DFT results

Q: What does optPBE-vdW give for Mg2Cd2Se3S (P1)?
A: The ΔH_mix relative to MgCdSe2 (Pc) and MgCdS2 (Pc) is -5.992 meV atom⁻¹.